First-principles data

When inverse Heusler Fe₂CoSi [No. 216] is calculated with r2SCAN, the bulk modulus is 216 GPa.
When KNa5(PO4)2 [P21] is calculated with r2SCAN, the bulk modulus is 52 GPa.
When Ge2SbAs3 [Pbam] is calculated with r2SCAN, the bulk modulus is 19 GPa.
When WO₂ [No. 19] is calculated with r2SCAN+U, the bulk modulus is 246 GPa.
We ran r2SCAN on CsNi2P2 [C2/m] and found that its bulk modulus is 52 GPa.
We ran r2SCAN on ordered LiAs₀.₅P₀.₅ [No. 14] and found that its bulk modulus is 39 GPa.
When CsKSn₂O₃ [No. 166] is calculated with r2SCAN+rVV10, the bulk modulus is 35 GPa.
We ran PBEsol on RuZn₅ [No. 87] and found that its bulk modulus is 125 GPa.
We ran PBEsol on Y₃CS [No. 12] and found that its bulk modulus is 80 GPa.
When HfGeBr4Cl2 [P1] is calculated with r2SCAN, the bulk modulus is 7 GPa.
When Ni₂Al₃Si [No. 160] is calculated with r2SCAN, the bulk modulus is 136 GPa.
When CdZn₂Se₃ [No. 36] is calculated with r2SCAN+rVV10, the bulk modulus is 63 GPa.
When Ta₂ReAu₃ [No. 129] is calculated with r2SCAN, the bulk modulus is 220 GPa.
When RaBa2SrCe4As8 [C2/m] is calculated with r2SCAN, the bulk modulus is 56 GPa.
We ran r2SCAN on MgHfO₃ [No. 161] and found that its bulk modulus is 172 GPa.
When Cs2HfGe2O6 [R-3m] is calculated with r2SCAN+rVV10, the bulk modulus is 118 GPa.
We ran r2SCAN on YTaRu₄SnGe [No. 123] and found that its bulk modulus is 203 GPa.
We ran PBEsol on cubic BaZrO₃ [No. 221] and found that its bulk modulus is 163 GPa.
We ran r2SCAN+rVV10 on NaAgGaAlO₄ [No. 10] and found that its bulk modulus is 157 GPa.
When NaIO3 [Pnma] is calculated with r2SCAN, the bulk modulus is 34 GPa.
We ran r2SCAN on NaY₃Se₄ [No. 221] and found that its bulk modulus is 73 GPa.
We ran r2SCAN+rVV10 on CdAl₂SiN₄ [No. 31] and found that its bulk modulus is 203 GPa.
When Cu₂BeGeS₄ [No. 82] is calculated with r2SCAN, the bulk modulus is 89 GPa.
When MgPdAs [No. 139] is calculated with PBEsol, the bulk modulus is 91 GPa.
We ran r2SCAN on CoNiPt [No. 40] and found that its bulk modulus is 226 GPa.
We ran r2SCAN on SbAs₃O₆ [No. 161] and found that its bulk modulus is 32 GPa.
We ran PBEsol on V₂Mo₃H [No. 119] and found that its bulk modulus is 247 GPa.
When GeNbSbO₆ [No. 143] is calculated with r2SCAN+rVV10, the bulk modulus is 68 GPa.
We ran r2SCAN on YRuWO₆ [No. 33] and found that its bulk modulus is 181 GPa.
We ran r2SCAN+rVV10 on Nd₄O₅Se [No. 164] and found that its bulk modulus is 125 GPa.
We ran r2SCAN on Zr₂TiGeO₈ [No. 121] and found that its bulk modulus is 235 GPa.
When Li2LaScCd2BiSbAs2 [P3m1] is calculated with r2SCAN, the bulk modulus is 55 GPa.